DFT results

At the RPBE on r2SCAN geometries level, substitutional Au solute on the Mo site at a coherent (112) twin boundary in Mo (Im-3m, #229) (remark: not checked against measurements) shows a segregation energy (on the site nearest the fault plane, negative if bound) of -0.446 eV and a segregation energy (on the lowest site near the fault, negative if bound) of -0.503 eV. At the rev-vdW-DF2 level, the reaction Ir(CH2CHCH)* → Ir* + CH2CHCH* on Ir(111) (remark: the saddle has no imaginary mode on a rigid slab) shows a Ir-C distance in the transition state (breaking bond) of 2.78 Å, a net Bader charge on the adsorbate in the transition state of -0.34 e and a zero-point correction to the forward barrier of -0.03 eV. At the hybrid DFT (HSE06) level, B in an interstitial position in cubic ZnSe (remark: a lower state may be missing; a charge may not be stable; the host's gap may be too narrow; this method missed its lab check) shows a transition level above valence band (+1/0) of 1.99 eV, a transition level below conduction band (+1/0) of 0.43 eV, a transition level above valence band (0/-1) of 2.21 eV and a transition level below conduction band (0/-1) of 0.21 eV. According to HSE06 on r2SCAN geometries, a Ga atom (bonded to 5 O; 3.91 Å from the defect) at an O vacancy holding two H (charge +2; as one H on metal and a hydroxyl; the missing O was bonded to 2 In, 1 Ga and 1 Zn; nearest metals Ga at 1.7 Å, In at 2.2 Å, Zn at 2.6 Å, In at 2.7 Å and Ga at 3.7 Å) in a-InGaZnO (In:Ga:Zn = 1:3:2) (remark: such values missed their lab check; a learned potential made the glass) has a quadrupole coupling C_Q of ⁷¹Ga of -13.2 MHz. According to HSE06 (partly with r2SCAN force constants) + T-matrix and Boltzmann transport, Al incorporated on the Zr sublattice in monoclinic ZrO2 (BTE-RTA, T = 300 K, q = -1, n_def = 1e20 cm⁻³, carrier-phonon scattering not included) (remark: the same calculation in r2SCAN missed its lab check on dopants that give free carriers; the defect's scattering is probably a little low; the host's anharmonic force constants fit less well than usual) has a phonon frequency (below which 50% of the heat is carried) of 2.6 THz and a phonon mean free path (below which 50% of the heat is carried) of 30 nm. At the DFT (r2SCAN) level, an In atom (bonded to 6 O; 3.50 Å from the defect) at interstitial H (charge -1; as a hydroxyl; nearest metals Zn at 2.4 Å, Zn at 2.4 Å, Zn at 2.5 Å, Ga at 2.8 Å and In at 3.0 Å) in a-InGaZnO (In:Ga:Zn = 1:1:2) (remark: such values missed their lab check, which had only other elements; a learned potential made the glass; it may ionize in a larger cell; metals trap two of the electrons, and in HSE06 such forms are almost never as stable as charge +1) shows a quadrupole coupling C_Q of ¹¹⁵In of 253 MHz and a field-gradient asymmetry η of 0.65. According to PBE0-D3(BJ)//ωB97X-D3(BJ), the dissociation of gaseous CHF2CF2CH2F into CHF2CF2 and CH2F (parent molecule: 1,1,2,2,3-pentafluoropropane) (remark: not checked against measurements) has a bond dissociation energy at 0 K of 3.82 eV. According to LAK on r2SCAN geometries, an O atom (bonded to 3 Ga; 2.73 Å from the defect) at an O vacancy (charge 0; the missing O was bonded to 3 Ga; nearest metals Ga at 1.6 Å, Ga at 1.6 Å, Ga at 3.0 Å, Ga at 3.1 Å and Ga at 3.8 Å) in non-crystalline Ga2O3 (remark: such values missed their lab check; a learned potential made the glass; the sign means little, as η is near 1) has a quadrupole coupling C_Q of ¹⁷O of -3.59 MHz. According to RPBE, Os_Si–V_Si defect complex in OsSi (Pm-3m, #221) (remark: not checked against measurements; uses lower magnetic states in which it wasn't relaxed) has a binding energy (positive if they attract) (Si vacancy and Os on Si's site) of 0.32 eV. At the ωB97M-V//ωB97X-D3(BJ) level, the gas-phase dissociative electron attachment e⁻ + tBu-amd → CH3CNC(CH3)3 + NtBu⁻ (parent molecule: the neutral radical of the N,N'-di-tert-butylacetamidinato ligand) (remark: not checked against measurements) shows a thermochemical threshold energy at 0 K of 2.88 eV. According to RPBE, Cu(111)-supported W3 cluster (most stable structure located, not reacted with the substrate) (remark: the same calculation in r2SCAN+rVV10 missed its lab check) has a binding energy per atom against isolated adatoms (positive if bound) of 2.31 eV, an energy to detach one atom as an isolated adatom of 3.74 eV, an energy per atom relative to the bulk metal of 2.73 eV and a binding energy per atom against free atoms (positive if bound) of 4.93 eV. At the harmonic transition-state theory on optB88-vdW//rev-vdW-DF2 level, the reaction EtCpH* → (EtCp)* + H* on Co/Si-terminated CoSi2(110) (EtCpH: 1-ethylcyclopentadiene) (remark: the same calculation in rev-vdW-DF2 missed its lab check on barriers) shows a log10 of the forward rate constant in s⁻¹ (200 °C) of 5.3, a log10 of the forward rate constant in s⁻¹ (300 °C) of 6.7, a log10 of the forward rate constant in s⁻¹ (400 °C) of 7.7, a log10 of the backward rate constant in s⁻¹ (300 °C, per site at unit coverages) of 7.2 and a log10 of the reaction probability per collision from the gas (300 °C) of -0.1.